DFT results

We ran r²SCAN on YFe8Ni4 intermetallic in I4/mmm, No. 139 and found that its density is 7.68 g/cm³, its energy above competing phases is 32 meV/atom, its cohesive energy is 4.73 eV/atom and its states at Fermi level is 0.59 per eV per atom. We ran r²SCAN on Eu2RhSi3 in C2221 and found that its formation energy is -0.73 eV/atom. We ran GGA-PBE on VOBr (vanadium(III) oxybromide) in Pmmn, No. 59 and found that its net magnetic moment is 0.67 μB/atom. We ran vdW-DF-cx on anti-K2NiF4-type Ca4P2O and found that its volume is 21.2 Å³/atom. When ordered CsBa0.5Sr0.5F3 in Fm-3m, No. 225 is calculated with GGA-PBE, the net magnetic moment is 0.00 μB/atom. We ran HSE on half-Heusler MgLiP in F-43m, No. 216 and found that its volume is 17.8 Å³/atom. When the lithium silver iron oxide LiAgFe2O4 in P-3m1, No. 164 is calculated with r2SCAN+U, the net magnetic moment is 0.00 μB/atom. When HfYN2F in Pna2_1, No. 33 is calculated with r²SCAN, the volume is 13.8 Å³/atom. We ran HSE on Bi4SnTe7 in P3m1 and found that its theoretical least direct gap is 0.16 eV. When Mn2OCl2 in I4/mmm, No. 139 is calculated with r2SCAN+U+rVV10, the largest altermagnetic splitting is 1.71 eV, the mean altermagnetic splitting is 0.558 eV and the lead of the best altermagnetic order over the best other is 0.1 meV per magnetic atom. When the sodium zinc oxide Na2ZnO2 in Ibam, No. 72 is calculated with r²SCAN, the net magnetic moment is 0.00 μB/atom. When VMoO5 (vanadyl molybdate) in Cc, No. 9 is calculated with r²SCAN, the density is 4.92 g/cm³, the energy above competing phases is 54 meV/atom and the cohesive energy is 5.77 eV/atom.